| Crystal | Case | Theory | Remark | Result |
|---|---|---|---|---|
| tetragonal Hf0.5Zr0.5O2:Si (P42/nmc, Si at 18.8% of cations) | fully relaxed, single Hf13Zr13Si6O64 SQS | HSE06 | not checked against measurements; the tetragonal cell is distorted, and is tetragonal only on average | computed band gap (counting any defect levels) 5.60 eV |
| polar orthorhombic (Pca21) ZrO2 with La on 3.12% of the cation sites and Ta on 3.12% of the cation sites | fully relaxed, single Zr30LaTaO64 SQS | HSE06 | not checked against measurements | computed band gap (counting any defect levels) 5.30 eV |
| a 4-layer stack of InSe in AbbA CaaC AbbA BccB stacking | sites lettered from the bottom, anions in capitals | optB86b-vdW | not checked against measurements | computed band gap 0.68 eV |
| Mg-doped tetragonal (P42/nmc) Hf0.5Zr0.5O2 with Mg on 6.25% of cation sites and compensating vacancies on 3.12% of O sites | on a (111) polar-phase template at 0% epitaxial strain, in its own energetically favored orientation, one Hf15Zr15Mg2O62 quasirandom configuration | r2SCAN+rVV10 | not checked against measurements; the tetragonal cell is distorted, and is tetragonal only on average | computed band gap (counting any defect levels) 4.61 eV |